Computed values

formula	symmetry	method	bulk modulus [GPa]
PbBi	P6̄m2	r²SCAN	49
tsumoite (BiTe)	-	LDA	44
Sc₃Ni₂Si₃	Cmcm	r²SCAN	130
ZnC4O4·2H2O	C2/c	r2SCAN+rVV10	39
Pb₂(SO₄)F₂	C2/c	r2SCAN+rVV10	77
CaI₂	P3̄m1	r2SCAN+rVV10	14
BaCdAsF	P4/nmm	r2SCAN+rVV10	53
Sc₃SbTe₂	R3̄m	r2SCAN+rVV10	71
Hf₂Se	P6₃/mmc	r²SCAN	124
antiperovskite Sc3InN	Pm-3m	r²SCAN	113
Heusler Ni₂HfAl	-	r²SCAN	174
Mo₅As₄	I4/m	r²SCAN	162
Cd3Te2S	P3m1	r²SCAN	45
IrPt₂	Cmcm	r²SCAN	304
Hf₂ZnN	P6₃/mmc	PBEsol	154
MoGe	P2₁3	r²SCAN	201
Sc₃MnC₄	Immm	r²SCAN	167
MgGaAlTe₄	I4̄	r²SCAN	30
Li2Sr2Sn3	Cmcm	r²SCAN	33
Zr₂Zn₂Al	I4/mmm	r²SCAN	107
Zr5MoZn4	P4/mmm	r²SCAN	118
Tm₂Co₂Al	Immm	r²SCAN	94
ZrAs	Fm3̄m	r²SCAN	126
zircon-type ScPO₄	I4₁/amd	r²SCAN	171